Simulation summary

formula & space group & system & theory & remark & isotropic hyperfine coupling constant a_iso for ¹¹⁵In [MHz] & ¹¹⁵In dipolar hyperfine coupling T (A∥ = A_iso + 2T) [MHz] \\
\hline
bixbyite In2O3 & #206 & vacancy on the O sublattice, charge +1, spin 1/2, about C1 symmetry, nucleus: In with 5 O at 2.10 to 2.18 Å, 4.12 Å from the atom with the most spin & PBEsol on HSE06 geometries & probably depends on the cell's size; the isotropic part lacks core polarization & 320 & 4.39 \\
InGaZnO4 & P2/m & Rh on Ga's site, Ga and Zn ordered in rows, charge +1, spin 1/2, about Cs symmetry, nucleus: In with 6 O at 2.16 to 2.23 Å, 4.98 Å from the atom with the most spin, mean of 2 alike & DD-PBE0 on HSE06 geometries & the isotropic part lacks core polarization & 1.91 & 0.20 \\